Computed values

Praseodymium at the lanthanum position in LaAuS2 (space group C2/m) (1/9 substitution) was studied in DFT-PBEsol (remark: doubtful: a missing or small moment may come from starting with too little spin, or none), where its computed widest gap in the density of states around E_F equals 1.314 eV and its computed energy of the lowest unoccupied state relative to the highest occupied state equals 0.000 eV.
Within r2SCAN+rVV10, tin monotelluride (space group Pnma) is found to have a lattice parameter a of 12.24 Å, a cell length b of 4.420 Å, a length of lattice vector c of 4.772 Å, a mass density of 6.338 g/cc, a mean NN distance of 2.947 Å and an average layer spacing d_avg of 6.120 Å. When SnTe (NaCl type, Fm-3m) is measured, the density is 6.43 g/cm³.
Ti2CoNiPt4Al4 (space group Cm) was studied in HSEsol (remark: doubtful: it includes the strain energy of another functional's geometry), where its TiCoPt2Al2–TiNiPt2Al2 mixing energy (Amm2 endmembers as reference) equals 0.516 meV atom⁻¹.
MgCd2SnO4 (space group Amm2) was studied in GW (G₀W₀@r2SCAN), where its computed energy of the lowest unoccupied state relative to the highest occupied state equals 1.345 eV.
MgRh2Si (space group Fm-3m) was studied in DFT-PBEsol, where its average DOS within approximately ±0.2 eV of the Fermi level equals 0.340 states/eV per atom and its avg. Fermi velocity v_F equals 4.451 10⁵ m/s.
ordered Hf0.5Zr0.5Ir2 (space group F-43m) was studied in MS-B86bl, where its average DOS within approximately ±0.4 eV of the Fermi level equals 0.926 states/eV per atom.
Zr3Ti2Ag (space group P4/mmm) was studied in MACE-MPA-0 (machine-learned potential), where its minimum optical phonon frequency ω_min at the Γ point (imaginary modes negative) equals 70.70 cm-1.
BeCdSe2 (space group Pna21) was studied in TASK, where its hole effective mass (harmonic mean over directions) equals 0.475 m0.
Germanium at the carbon position (site 3 of 8) in Ti3Si5C8 (space group Pm) (1/16 substitution) was studied in revPBE0, where its computed widest gap in the density of states around E_F equals 1.725 eV and its computed energy of the lowest unoccupied state relative to the highest occupied state equals 1.725 eV.
Within WC, AlB2-type manganese diboride is found to have an average DOS within approximately ±0.4 eV of the Fermi level of 0.265 states/eV per atom and a largest on-site spin moment of 2.415 Bohr magnetons. In experiments on it, the ordered moment is 2.6 μB (for Mn, 77 K).
the Co3Si (101) surface (space group I4/mcm) (film thickness 6.0 Å) was studied in DFT-HSE06 (remark: doubtful: it includes the strain energy of another functional's geometry), where its surface energy γ equals 1.6 J/m2.
Within DFT-HSE06, PtGeTe (space group Pca21) is found to have a computed energy band gap of 0.3 eV.
CrAlSe3 (space group Cmc21) was studied in DFT-HSE06 (remark: doubtful: it includes the strain energy of another functional's geometry), where its heat of formation equals -0.9 eV atom⁻¹.
the Ca4AlSn3 (101) surface (space group I4/mcm) (film thickness 10.6 Å) was studied in DFT-r2SCAN, where its computed energy band gap equals 0.3 eV.
Within DFT-r2SCAN, a neutral vacant gallium site in L21 HfCo2Ga (32-atom supercell, elemental reference states) is found to have a formation energy E_f of 4.4 eV.
the CsHIF7 (010) surface (space group P-1) (film thickness 15.5 Å) was studied in DFT-PBEsol, where its CBM depth below vacuum equals 3.7 eV.
the IrCoNiAl3 (010) surface (space group Amm2) (film thickness 6.2 Å) was studied in DFT-PBEsol, where its E_vac − E_F equals 5.0 eV.
the Ni6SnTe2 (100) surface (space group I4mm) (film thickness 7.5 Å) was studied in DFT-HSE06, where its E_vac − E_F equals 4.6 eV.
The (100) surface of YZnRhGe2 (space group I-4m2) (4.0 Å film) was studied in HSE12s (remark: doubtful: it includes the strain energy of another functional's geometry), where its surface energy γ equals 1.3 J/m2.
the Ir5Rh4 (100) surface (space group I4/mmm) (film thickness 4.0 Å) was studied in HISS, where its computed energy band gap equals 0.0 eV.
Within HISS, KInGe2O6 (space group C2/c) is found to have a computed E_g (direct) of 5.546 eV.
The (110) surface of NaPSe3 (space group C2/m) (12.0 Å film) was studied in SevenNet-l3i5+D3(BJ) (machine-learned potential), where its surface energy γ equals 0.2 J/m2.
Within HSE06+D3(BJ), a neutral Te-on-S antisite (site 5 of 5) in Nb2W2S5Te3 (space group P3m1) (36-atom cell, from the pure elements) (remark: doubtful: it includes the strain energy of another functional's geometry) is found to have a formation energy E_f of 0.7 eV.
Antimony at the tellurium position (site 1 of 4) in HfZr2Se2Te4 (space group P1) (1/16 substitution) was studied in r2SCAN+D3(BJ), where its substitution energy E_sub equals 1.5 eV.
Within DFT-PBEsol, carbon at the nitrogen position (site 3 of 3) in Nb2Mo3N5 (space group P-6m2) (1/20 substitution) is found to have an average DOS within approximately ±0.4 eV of the Fermi level of 0.416 states/eV per atom.
Within DFT-r2SCAN, the germanium disulphide (010) surface (space group Fdd2) (film thickness 20.7 Å) is found to have a mean NN distance of 2.227 Å, a slab thickness d between the centres of the outermost atoms of 19.19 Å and a minimum distance between any two atoms of 2.204 Å.
PdInPb (space group Ima2) was studied in DFT-PBEsol, where its heat of formation equals -0.3 eV atom⁻¹.
Within DFT-HSE06, a neutral Zr interstitial in BaZrIr (space group P4/nmm) (24-atom cell, from the pure elements) (remark: doubtful: it includes the strain energy of another functional's geometry) is found to have a formation energy E_f of 2.8 eV.
Within HSE06+D3(BJ), Hf3TiSe6Te2 (space group P2/m) is found to have an average DOS within approximately ±0.4 eV of the Fermi level of 0.151 states/eV per atom.
In substituting for Ir in La2RuIr3 (space group P63/mmc) (5.56% In) was studied in r2SCAN-L, where its average DOS within approximately ±0.4 eV of the Fermi level equals 0.704 states/eV per atom.
Cadmium at the zinc position in ecandrewsite (zinc metatitanate) (1/8 substitution) was studied in DFT (LDA) (remark: doubtful: it includes the strain energy of another functional's geometry), where its substitution energy E_sub equals 1.1 eV.
Within DFT-r2SCAN, molybdenum at the copper position in rhombohedral perovskite LaCuO3 (1/8 substitution) (remark: doubtful) is found to have a substitution energy E_sub of -6.0 eV.